SiGeS₂ (Cm, #8); LDA; calculated VBM–CBM gap: 0.00 eV
Ba₆Mg₂In (Fmmm, #69); HSE; calculated VBM–CBM gap: 0.00 eV